With one-shot HSE06 on r2SCAN+rVV10 orbitals and geometries, we obtain for a free-standing (101) film of 8 cation layers cut from polar orthorhombic (Pca21) Hf0.5Zr0.5O2 (polar axis c, Hf and Zr in alternate planes, 1×2 cell, with 1 × (F⁻ added on the positive face and O replaced by F on the negative face) per 74 Å² cell) (remark: not checked against measurements; the bare film is only metastable) a change in ionization potential relative to the bare film (from the bulk VBM, averaged over both surfaces) of 0.72 eV.
With r2SCAN+rVV10, we obtain for a free-standing θ-Al$_2$O$_3$(001) slab (C2/m) with 6 cation layers (2 H$_2$O adsorbed per side per 34 Å², (2×1) surface unit cell, indices of the 11.8 × 2.9 × 5.6 Å bulk cell) (remark: not checked against measurements; sensitive to the arrangement of H) a change in ionization potential relative to the bare film (from the bulk VBM, averaged over both surfaces) of -3.19 eV.
With r2SCAN+rVV10, we obtain for a Pca2_1 ZrO$_2$ (011) slab in vacuum (8 cation layers) (top and bottom surfaces each with 2 adsorbed H$_2$O per 38 Å² cell, polar direction c) (remark: not checked against measurements; the bare film is only metastable; it may have no barrier to the lower form; sensitive to the arrangement of H; only metastable) a change in ionization potential relative to the bare film (from the bulk VBM, averaged over both surfaces) of -0.30 eV.